DFT results

With PBEsol, we obtain for LiAgAl2S4 (I-42m) a bulk elastic modulus of 61 GPa.
With PET-OMAD-S (machine-learned potential), we obtain for Ga₂SbBi (I4̄2d, no. 122) an elastic modulus C44 of 28.59 GPa, a Voigt-Reuss-Hill Poisson ratio ν_VRH of 0.288, a polycrystalline longitudinal elastic wave velocity vl of 3.318 km/s, a transverse wave speed cT in a polycrystalline solid of 1.809 km/s and a Debye temperature from elastic wave velocities of 193.3 K.
With PBEsol, we obtain for AlB₂N₃ (P3m1, no. 156) (+1% biaxial strain in the (11-20) plane) a mean atomic volume of 7.5 Å3/atom.
Calculations on Ag₄Nb (I4/m, no. 87) with PBEsol yield a density of electronic states g(E) within roughly 0.2 eV on either side of the Fermi level of 0.977 states/eV per atom, an isotropic shear modulus μ (Hill approximation) of 37.62 GPa, an aggregate Young's modulus Y (VRH) of 103.7 GPa, an elastic modulus C11 of 179.6 GPa, an elastic modulus C12 of 118.6 GPa and an elastic modulus C13 of 127.8 GPa.